Computed values

At the PBEsol+SOC level, a Bi atom occupying a Mo lattice site (Bi_Mo) in ε-molybdenum(VI) oxide (25% Bi) (remark: doubtful: differences from other cells or methods may come from unequal k-meshes, smearings or other settings) shows a largest spin moment on one atom of 0.681 μB.